Computed values

Calculations on the (011) surface of Ba24Sr11CuO36 [Pm] with r²SCAN yield a surface energy of 0.44 J/m².
With r²SCAN, we obtain for the CuZn2GaS4 (110) surface [I-4] a surface energy of 0.68 J/m².
Calculations on the (001) surface of Nb7InGa24 [P4/mmm] with r²SCAN yield a surface energy of 1.10 J/m².
With r²SCAN, we obtain for the Ca2Au3As (131) surface [Cmce] a surface energy of 0.79 J/m².
With r²SCAN, we obtain for the (021) surface of CaLaGa3OS6 [P21] a surface energy of 0.73 J/m².
Calculations on the (111) surface of YB12 [Fm-3m] with r²SCAN+rVV10 yield a surface energy of 3.30 J/m².
With r²SCAN, we obtain for the Mg15NiS16 (210) surface [Im-3m] a surface energy of 0.78 J/m².
Calculations on the ordered Ta0.1875Nb0.8125 (211) surface [Amm2] with r²SCAN yield a surface energy of 2.45 J/m².
Calculations on the (105) surface of Fe5Co4 [I4/mmm] with r²SCAN yield a surface energy of 2.87 J/m².
Calculations on the KAg3Cu4Al8Te16 (114) surface [I-4] with r²SCAN yield a surface energy of 0.31 J/m².
Calculations on the (01-12) surface of V3N2 [R-3c] with r²SCAN yield a surface energy of 2.30 J/m².
Calculations on the (100) surface of NbSe3 [P21/m] with r²SCAN+rVV10 yield a surface energy of 0.18 J/m².
With r²SCAN, we obtain for the CaHf4N6 (10-1) surface [C2/m] a surface energy of 0.92 J/m².
Calculations on the Rb4MgF6 (11-20) surface [R-3c] with r²SCAN+rVV10 yield a surface energy of 0.37 J/m².
With r²SCAN+rVV10, we obtain for the silica (20-1) surface [C2/m] (remark: perhaps lowered by a distortion) a surface energy of 1.07 J/m². Experiment gives SiO2 (phase not stated) a mean surface energy of 0.307 J/m² (silica).
With r²SCAN+rVV10, we obtain for the Pb5S2Br6 (201) surface [C2/m] a surface energy of 0.21 J/m².
With r²SCAN+rVV10, we obtain for the A15 Mo3Pt (221) surface [Pm-3n] a surface energy of 3.30 J/m².
With r²SCAN, we obtain for the melilite-type La2Be2GeO7 (201) surface a surface energy of 1.12 J/m².
Calculations on the Au2GaBO4 (114) surface [I-4] with r²SCAN (remark: perhaps lowered by a distortion) yield a surface energy of 0.20 J/m².
With r²SCAN, we obtain for the (001) surface of Ta5Ru [C2/m] a surface energy of 2.91 J/m².
With GGA-PBEsol, we obtain for the Pt5Ge2 (010) surface [C2/c] a surface energy of 1.42 J/m².
Calculations on the Mg7Tl5 (112) surface [Cmmm] with r²SCAN yield a surface energy of 0.50 J/m².
Calculations on the PtSnO4 (10-2) surface [P2/m] with r²SCAN (remark: may be polar) yield a surface energy of 1.56 J/m².
Calculations on the Ca5Si3 (102) surface [I4/mcm] with GGA-PBEsol yield a surface energy of 0.82 J/m².
Calculations on the (114) surface of Y2NiAl4Ge2 [I4/mmm] (no spin) with r²SCAN yield a surface energy of 1.17 J/m².
Calculations on the Sc4PS2 (011) surface [Cmcm] with r²SCAN+rVV10 yield a surface energy of 1.27 J/m².
With r²SCAN+rVV10, we obtain for the AgZnGaS3 (20-1) surface [Cm] a surface energy of 0.65 J/m².
Calculations on the (111) surface of Ni7InSi16 [Fm-3m] (no spin) with r²SCAN yield a surface energy of 0.72 J/m².
Calculations on the Sc2BiTe (011) surface [Pbcm] with r²SCAN+rVV10 yield a surface energy of 0.96 J/m².
With GGA-PBEsol, we obtain for the Fe3AlSi2 (102) surface [P4/mmm] (no spin) a surface energy of 2.81 J/m².
With r²SCAN+rVV10, we obtain for the ZnGeBiAs (11-20) surface [R3m] (remark: perhaps lowered by a distortion) a surface energy of 0.33 J/m².
Calculations on the TaOs3 (221) surface [Pm-3m] with r²SCAN yield a surface energy of 3.07 J/m².